DFT results

Q: What does DFT (r2SCAN) give for Mn4Fe8Ge3Si in C2/m?
A: The E<sub>f</sub> is -0.01 eV per atom.

Task: estimate the DFT (r2SCAN) result for AlB2-type scandium diboride.
Answer: elongation ratio of the Wulff shape 1.02, ECS flatness 1, ⟨γ⟩_Wulff 2.53 J/m2, formation energy at a particle size of 5 nm -0.696 eV per atom, particle sphericity from the Wulff construction 0.92 and A({0001})/A<sub>total</sub> from the Wulff construction 0.0 %

Q: What does DFT (r2SCAN) give for the (113) surface of Ca2AuGa5 in Amm2 (remark: on the AuGa side of (113), next to Ca and Ga)?
A: The r2SCAN dissociative adsorption energy of H<sub>2</sub> (adjacent fragments) is -0.59 eV.

Q: What does hybrid DFT (HSE06) give for chalcostibite copper antimony disulphide?
A: The magnetic moment per atom is 0.00 μB/atom.

Task: estimate the DFT (r2SCAN) result for intermetallic AcPt<sub>2</sub>In in Pnma.
Answer: E<sub>f</sub> -1.04 eV per atom

Task: estimate the DFT (r2SCAN) result for Re5Co in Cmmm.
Answer: calculated E<sub>g</sub> 0.00 eV

Q: What does hybrid DFT (HSE06) give for ordered Mg<sub>0.75</sub>Cd<sub>0.25</sub>O in Pmn2<sub>1</sub>?
A: The calculated smallest direct gap is 3.84 eV and the calculated band gap with SOC is 3.72 eV.

Task: estimate the r²SCAN+rVV10 result for Ti(CO<sub>3</sub>)<sub>2</sub> (titanium(IV) carbonate) in R-3.
Answer: ρ<sub>calc</sub> 2.80 g cm⁻³, energy relative to competing phases 53 meV atom⁻¹ and atomization energy per atom 6.16 eV per atom